First-principles data

HfO2 in Pca21, Ta on Hf's site next to interstitial H, charge -3, spin 1/2, about C1 symmetry, nucleus: Hf with 7 O at 2.06 to 2.19 Å, 3.48 Å from the atom with the most spin
functional: r2SCAN on HSE06 geometries
remark: the electron may be partly the host's own
net spin on the atom (in its Voronoi cell): 0.008 electrons